Calculated properties

r2SCAN+rVV10 with HSE06 band edges gives Mo<sub>3</sub>B<sub>2</sub>(100)/MgV<sub>2</sub>O<sub>6</sub>(001) (remark: this method failed a lab check: a barrier's change between two metals on one substrate) an electron Schottky barrier of 0.682 eV and a hole Schottky barrier of 3.30 eV.